* orthorhombic Pt3Rh2La in Cmmm, orthorhombic: DFT (PBEsol) lattice constant a 5.292 Å, lattice constant b 9.289 Å, lattice constant c 4.322 Å, density 14.54 g/cm³, mean distance to the nearest neighbour 2.717 Å, mean distance from La to its 18 nearest neighbours 3.312 Å
* orthorhombic Zn4BeSe3Te2 in Imm2, orthorhombic: r2SCAN meta-GGA lattice constant a 4.065 Å, lattice constant b 4.075 Å, lattice constant c 28.75 Å, density 5.318 g/cm³, mean distance to the nearest neighbour 2.467 Å, shortest distance from Zn to its first shell of neighbours 2.464 Å
* Ni4Au in R-3m, at 2 GPa: r2SCAN meta-GGA lattice constant a 2.612 Å, lattice constant c 30.83 Å, density 11.81 g/cm³, mean distance to the nearest neighbour 2.463 Å, shortest distance from Ni to its first shell of neighbours 2.426 Å, longest distance from Ni to its first shell of neighbours 2.730 Å
* tetragonal RaLi2SiS4 in I-42m, tetragonal: r2SCAN meta-GGA lattice constant a 6.659 Å, lattice constant c 8.288 Å, density 3.581 g/cm³, mean distance to the nearest neighbour 2.381 Å
* orthorhombic BiFe2SbO8 in Immm, orthorhombic: HSE06 hybrid DFT lattice constant a 6.294 Å, lattice constant b 6.502 Å, lattice constant c 6.727 Å, density 6.881 g/cm³, mean distance to the nearest neighbour 1.997 Å, longest distance from Fe to its first shell of neighbours 2.048 Å
* hexagonal AgF in P63/mmc, hexagonal, -1.2% isotropic strain within the (0001) plane: r2SCAN meta-GGA lattice constant a 3.117 Å, lattice constant c 6.659 Å, density 7.522 g/cm³, mean distance to the nearest neighbour 2.451 Å, shortest distance from F to its first shell of neighbours 2.451 Å, longest distance from F to its first shell of neighbours 2.451 Å [lab value: unstrained AgF (Fm-3m): density = 7.076 g/cm³ (293 K)]
* tetragonal Zn2RuHf3 in P4/mmm, tetragonal: r2SCAN meta-GGA lattice constant a 3.251 Å, lattice constant c 9.865 Å, density 12.22 g/cm³, mean distance to the nearest neighbour 2.815 Å
* geikielite (TiMgO3) in R-3, rhombohedral: HSE06 hybrid DFT lattice constant a 5.043 Å, lattice constant c 13.87 Å, density 3.920 g/cm³, mean distance to the nearest neighbour 1.898 Å [lab value: a = 5.054, c = 13.898 Å (geikielite, ilmenite type, 299 K, X-ray diffraction), density = 3.91 g/cm³ (298 K)]
* BaMgO2 in P4/nmm: HSE06 hybrid DFT lattice constant a 3.927 Å, lattice constant c 7.789 Å, density 5.353 g/cm³, mean distance to the nearest neighbour 2.186 Å
* tetragonal Ag2PdY3 in P4/mmm, tetragonal: r2SCAN meta-GGA lattice constant a 3.566 Å, lattice constant c 10.85 Å, density 7.089 g/cm³, mean distance to the nearest neighbour 3.083 Å, mean distance from Pd to its 8 nearest neighbours 3.045 Å
* anatase-type TaNO, -3% isotropic strain within the (001) plane: r2SCAN meta-GGA lattice constant a 3.796 Å, lattice constant c 10.78 Å, density 9.022 g/cm³, mean distance to the nearest neighbour 1.949 Å, shortest distance from O to its first shell of neighbours 1.929 Å, longest distance from O to its first shell of neighbours 1.929 Å
* orthorhombic GaRhS in Pmn21, orthorhombic, -1% uniaxial deformation along [010]: HSE06 hybrid DFT lattice constant a 2.917 Å, lattice constant b 5.341 Å, lattice constant c 6.167 Å, density 7.074 g/cm³, mean distance to the nearest neighbour 2.321 Å, shortest distance from S to its first shell of neighbours 2.267 Å
* tetragonal AlGaSc2N4 in P4/mmm, tetragonal, P = 3 GPa: HSE06 hybrid DFT lattice constant a 3.055 Å, lattice constant c 8.671 Å, density 4.979 g/cm³, mean distance to the nearest neighbour 2.129 Å, shortest distance from Sc to its first shell of neighbours 2.139 Å, longest distance from Sc to its first shell of neighbours 2.196 Å
* monoclinic Cd2As2O7 in C2/c, monoclinic: r2SCAN meta-GGA (remark: doubtful: two programs disagree under PBEsol) lattice constant a 6.991 Å
* rhombohedral TlCaSCl in R3m, rhombohedral: r2SCAN+rVV10 lattice constant a 4.041 Å, lattice constant c 23.30 Å, density 4.716 g/cm³, mean distance to the nearest neighbour 2.835 Å, mean distance from S to its 6 nearest neighbours 2.882 Å
* tetragonal ordered Ga0.5Al0.5N in P-4m2, tetragonal, P = 7.5 GPa: r2SCAN meta-GGA lattice constant a 3.105 Å, lattice constant c 8.749 Å, density 4.910 g/cm³, mean distance to the nearest neighbour 1.891 Å, shortest distance from N to its first shell of neighbours 1.871 Å, longest distance from N to its first shell of neighbours 1.927 Å